Calculated properties

[DFT-HSE06] MnNaK2F6 [I4/mmm]: computed energy gap = 3.53 eV
[DFT-HSE06] Ca10(PO4)6Te [P-3]: computed energy gap = 4.64 eV
[r2SCAN+rVV10] GaCdCsBr4 [P21/m]: computed energy gap = 3.12 eV
[DFT-r2SCAN] Zn4AuCa [Cmcm]: computed energy gap = 0.00 eV
[DFT-HSE06] ordered YCu2Ge0.5Si1.5 [P-4m2]: computed energy gap = 0.00 eV
[DFT-HSE06] Na2FeF5 [C2/c]: computed energy gap = 4.98 eV
[r2SCAN+rVV10] C4H6ClLiN2 [Pca21]: computed energy gap = 5.13 eV
[DFT-HSE06] LaAu3(CN)6·3H2O [P63/mcm]: computed energy gap = 2.34 eV
[DFT-HSE06] UCdCsI6 [P312]: computed energy gap = 2.12 eV
[DFT-r2SCAN] AgRhLa3 [Cmcm]: computed energy gap = 0.00 eV
[DFT-HSE06] (C12H14N2)Br2 [P-1]: computed energy gap = 3.22 eV
[DFT-HSE06] Cu2LuO4 [I41/a]: computed energy gap = 1.84 eV